Calculated properties

Crystal, Space group, Functional, Energy of mixing from MgGaAlSe3Te and MgGaAlS3Te in the P1 structure [meV/atom]
MgGaAlSe2STe, #1, LAK, 2.658